Simulation summary

1. Mo2WS6 (Cm, monoclinic), 2D form, layer count 2: GGA-PBE (remark: doubtful) ionization potential (IP) 5.22 eV
2. YKS2 (R-3m, rhombohedral), (11-20) surface, 6.1-Å-thick slab: HSE06@PBE conduction band minimum below the vacuum level 1.91 eV